First-principles data

SmMn2Sn2 (I4/mmm) by SCAN+rVV10 (remark: doubtful: it includes the strain energy of another functional's geometry) -> heat of formation -0.41 eV/atom
C7H7NO2Te4 (P21/c) by revM06 -> calculated Eg^dir 3.179 eV
MgPbMn2Te4 (R3m), lattice fixed to that of MgHgMn2Te4 by PBEsol+DMFT -> maximum dynamically screened moment of a d shell in the paramagnetic state 4.802 μB, largest unscreened (instantaneous) d-shell local moment 4.823 μB
HfSn2S2Se4 (Cm), under uniaxial strain of +1.6% in the [010] direction by HSE06+D3 -> calculated electronic band gap 1.29 eV
RuCo2CuNiAl5 (Amm2) by DFT-r2SCAN -> volume per atom 12.1 Å³ per atom
open-framework silicon (Si24) (Cmcm), applied [010]–[100] shear of +1.12% by SCC-DFTB (tight binding) -> E(ε) − E(0) 0.443 meV/atom, stress in shear 0.575 GPa
CCl2F3I (Cmce), under uniaxial strain of -1.2% in the [001] direction by r2SCAN+D3(BJ) -> volume per atom 20.9 Å³ per atom
Si3CGe2 (P-4m2) by MACE-MPA-0 (machine-learned potential) (remark: doubtful: it relaxed to a cell whose proportions differ from the given one's by over 8%) -> volume per atom 17.2 Å³ per atom
C5H5ClIN (P21/m), -1.5% uniaxial strain along [001] by MACE-MPA-0+D3(BJ) (machine-learned potential) (remark: doubtful: it relaxed to a cell whose proportions differ from the given one's by over 8%) -> E(ε) − E(0) 0.303 meV/atom, uniaxial stress (tension positive) -0.446 GPa
In3Al2N4Sb (R3m), at p = 1.5 GPa by rSCAN -> DOS within ~0.2 eV of EF 0.116 states/eV per atom
Nb4W2PtCu (R-3m) by SevenNet-0 (machine-learned potential) -> second-order elastic constant C44 15.18 GPa, Poisson's ratio νH in the Hill approximation 0.463, polycrystalline longitudinal sound velocity 4.253 km s⁻¹, polycrystalline shear wave velocity 1.118 km s⁻¹, ΘD (elastic) 148.8 K
MoZrTi2O8 (P422), at p = 1.5 GPa by rMS-RPBEl -> calculated electronic band gap 0.45 eV